{"formula": "Al1 In1 P2", "sg": "I-42d", "case": "antisite P on the In sublattice", "xc": "HSE06 hybrid DFT", "(+1/+2) level relative to the valence band maximum [eV]": 1.02, "(+1/+2) level's depth below the conduction band minimum [eV]": 1.34, "(0/+1) level relative to the valence band maximum [eV]": 1.33, "(0/+1) level's depth below the conduction band minimum [eV]": 1.03, "(-1/0) level relative to the valence band maximum [eV]": 2.00, "(-1/0) level's depth below the conduction band minimum [eV]": 0.35}
{"formula": "zincblende gallium(III) antimonide", "sg": "F-43m", "case": "complex of antisite Ga on the Sb sublattice and a Sb vacancy", "xc": "HSE06 hybrid DFT", "remark": "Ga_Sb–v_Sb(-3) can rearrange into a lower defect; the host may rearrange around Ga_Sb–v_Sb(-3); Ga_Sb–v_Sb can rearrange into a lower defect", "(-3/-1) level relative to the valence band maximum [eV]": 0.68, "(-3/-1) level's depth below the conduction band minimum [eV]": 0.08}
{"formula": "Pd1 S6 Ta2", "sg": "C2/m", "case": "H interstitial", "xc": "r²SCAN+rVV10 with HSE06 band edges", "(0/+1) level relative to the valence band maximum [eV]": 0.29, "(0/+1) level's depth below the conduction band minimum [eV]": 0.02}
{"formula": "β-ruthenium tetraphosphide", "sg": "P-1", "case": "substitutional N impurity at the P site, site 2i at 0.27 0.43 0.45", "xc": "HSE06 hybrid DFT", "(-1/0) level relative to the valence band maximum [eV]": 1.58, "(-1/0) level's depth below the conduction band minimum [eV]": 0.35}
{"formula": "diamond cubic Si", "sg": "Fd-3m", "case": "Te on Si's site next to a vacancy of Si", "xc": "r2SCAN meta-GGA", "(0/+1) level relative to the valence band maximum [eV]": 0.28, "(-1/0) level relative to the valence band maximum [eV]": 0.70, "(-2/-1) level relative to the valence band maximum [eV]": 0.74}
{"formula": "zircon-type lutetium vanadate", "sg": "I41/amd", "case": "H interstitial", "xc": "DD-RSH-CAM", "(0/+1) level relative to the valence band maximum [eV]": 3.38, "(0/+1) level's depth below the conduction band minimum [eV]": 2.61}
{"formula": "Cd1 N8 Na4 U3", "sg": "R-3m", "case": "Na vacancy, site 9e at 0.5 0 0", "xc": "r²SCAN with HSE06 band edges", "(+2/+3) level relative to the valence band maximum [eV]": 0.04, "(+2/+3) level's depth below the conduction band minimum [eV]": 2.24}
{"formula": "bismuth(III) iodide", "sg": "P-31m", "case": "substitutional Se impurity at the I site", "xc": "r²SCAN+rVV10 with HSE06 band edges", "(-1/0) level relative to the valence band maximum [eV]": 1.11, "(-1/0) level's depth below the conduction band minimum [eV]": 1.77}
{"formula": "N2 O1 Sr1 W1", "sg": "P1", "case": "N vacancy, site 1a at 0.26 0.71 0.74", "xc": "r²SCAN with HSE06 band edges", "remark": "further charges may be stable", "(+2/+3) level relative to the valence band maximum [eV]": 1.00, "(+2/+3) level's depth below the conduction band minimum [eV]": 0.40, "(+1/+2) level relative to the valence band maximum [eV]": 1.02, "(+1/+2) level's depth below the conduction band minimum [eV]": 0.39, "(0/+1) level relative to the valence band maximum [eV]": 1.40, "(0/+1) level's depth below the conduction band minimum [eV]": 0.00}
{"formula": "2H-stannic sulfide", "case": "S self-interstitial", "xc": "HSE06 hybrid DFT", "remark": "further charges may be stable", "(+2/+4) level relative to the valence band maximum [eV]": 0.82, "(+2/+4) level's depth below the conduction band minimum [eV]": 1.50, "(0/+2) level relative to the valence band maximum [eV]": 1.14, "(0/+2) level's depth below the conduction band minimum [eV]": 1.18}
{"formula": "melilite-type Ba2ZnGe2O7", "case": "substitutional N impurity at the O site, site 2c at 0 0.5 0.84", "xc": "r²SCAN with HSE06 band edges", "(+2/+3) level relative to the valence band maximum [eV]": 0.17, "(+2/+3) level's depth below the conduction band minimum [eV]": 4.87, "(-1/0) level relative to the valence band maximum [eV]": 2.20, "(-1/0) level's depth below the conduction band minimum [eV]": 2.84}
{"formula": "Ga4 Hg1 P4 Se1", "sg": "R3m", "case": "P vacancy, site 3a at 0 0 0.05", "xc": "HSE06 hybrid DFT", "remark": "further charges may be stable", "(0/+1) level relative to the valence band maximum [eV]": 0.59, "(0/+1) level's depth below the conduction band minimum [eV]": 1.05, "(-1/0) level relative to the valence band maximum [eV]": 1.08, "(-1/0) level's depth below the conduction band minimum [eV]": 0.55, "(-2/-1) level relative to the valence band maximum [eV]": 1.60, "(-2/-1) level's depth below the conduction band minimum [eV]": 0.04}
{"formula": "Mg2 Se1 Te1", "sg": "I-42d", "case": "Se self-interstitial", "xc": "r²SCAN+rVV10 with HSE06 band edges", "remark": "further charges may be stable", "(0/+1) level relative to the valence band maximum [eV]": 0.60, "(0/+1) level's depth below the conduction band minimum [eV]": 2.67, "(-2/0) level relative to the valence band maximum [eV]": 2.56, "(-2/0) level's depth below the conduction band minimum [eV]": 0.71}
{"formula": "O11 Se2 V2", "sg": "C2/c", "case": "O vacancy, site 8f at 0.15 0.12 0.91", "xc": "DD-RSH-CAM", "(0/+2) level relative to the valence band maximum [eV]": 3.00, "(0/+2) level's depth below the conduction band minimum [eV]": 2.45}
{"formula": "As1 Nb1 O5", "sg": "P4/n", "case": "As vacancy", "xc": "HSE06 hybrid DFT", "(-1/0) level relative to the valence band maximum [eV]": 2.81, "(-1/0) level's depth below the conduction band minimum [eV]": 2.03, "(-2/-1) level relative to the valence band maximum [eV]": 2.88, "(-2/-1) level's depth below the conduction band minimum [eV]": 1.95, "(-3/-2) level relative to the valence band maximum [eV]": 2.93, "(-3/-2) level's depth below the conduction band minimum [eV]": 1.90}
{"formula": "triclinic WO3", "sg": "P-1", "case": "F on O's site, site 2i at 0.28 0.26 0.73", "xc": "r²SCAN with HSE06 band edges", "remark": "further charges may be stable", "(0/+1) level relative to the valence band maximum [eV]": 2.96, "(0/+1) level's depth below the conduction band minimum [eV]": 0.01}
{"formula": "Ag1 As1 Ba1", "sg": "P63/mmc", "case": "As self-interstitial", "xc": "r²SCAN+rVV10 with HSE06 band edges", "remark": "further charges may be stable", "(-1/0) level relative to the valence band maximum [eV]": 0.01, "(-1/0) level's depth below the conduction band minimum [eV]": 0.68}
{"formula": "Ge1 Te4 Zr1", "sg": "Cmc21", "case": "substitutional Br impurity at the Te site, site 4a at 0 0.22 0.42", "xc": "HSE06 hybrid DFT", "remark": "further charges may be stable", "(0/+1) level relative to the valence band maximum [eV]": 0.72, "(0/+1) level's depth below the conduction band minimum [eV]": 0.02}
{"formula": "cesium scandium double molybdate", "sg": "P-3m1", "case": "O self-interstitial", "xc": "HSE06 hybrid DFT", "(+1/+2) level relative to the valence band maximum [eV]": 0.59, "(+1/+2) level's depth below the conduction band minimum [eV]": 4.61, "(0/+1) level relative to the valence band maximum [eV]": 1.57, "(0/+1) level's depth below the conduction band minimum [eV]": 3.63, "(-1/0) level relative to the valence band maximum [eV]": 3.66, "(-1/0) level's depth below the conduction band minimum [eV]": 1.54}
{"formula": "silver tantalate", "sg": "R-3c", "case": "substitutional vanadium impurity at the Ta site", "xc": "HSE06 hybrid DFT", "(-1/0) level relative to the valence band maximum [eV]": 1.35, "(-1/0) level's depth below the conduction band minimum [eV]": 2.02, "(-2/-1) level relative to the valence band maximum [eV]": 1.87, "(-2/-1) level's depth below the conduction band minimum [eV]": 1.50, "(-3/-2) level relative to the valence band maximum [eV]": 3.28, "(-3/-2) level's depth below the conduction band minimum [eV]": 0.10}
{"formula": "magnesium germanium nitride", "sg": "I-42d", "case": "antisite Ge on the Mg sublattice", "xc": "DD-RSH-CAM", "remark": "further charges may be stable", "(0/+2) level relative to the valence band maximum [eV]": 3.90, "(0/+2) level's depth below the conduction band minimum [eV]": 0.71}
{"formula": "A-type lanthanum sesquioxide", "case": "complex of a substitutional Sr impurity at the La site and a La vacancy", "xc": "HSE06 hybrid DFT", "remark": "Sr_La–v_La(+1) can rearrange into a lower defect; the host may rearrange around Sr_La–v_La(+1); a lower state of Sr_La–v_La(+1) may be missing; the host may rearrange around Sr_La–v_La(0)", "(0/+1) level relative to the valence band maximum [eV]": 0.73, "(0/+1) level's depth below the conduction band minimum [eV]": 4.58}
{"formula": "SrCa5S6", "sg": "C2/m", "case": "interstitial H", "xc": "DD-RSH-CAM", "(-1/+1) level relative to the valence band maximum [eV]": 2.73, "(-1/+1) level's depth below the conduction band minimum [eV]": 1.50}
{"formula": "Cd2 Hg1 S1 Se2", "sg": "Cmc21", "case": "H interstitial", "xc": "r²SCAN+rVV10 with HSE06 band edges", "(0/+1) level relative to the valence band maximum [eV]": 1.19, "(0/+1) level's depth below the conduction band minimum [eV]": 0.01}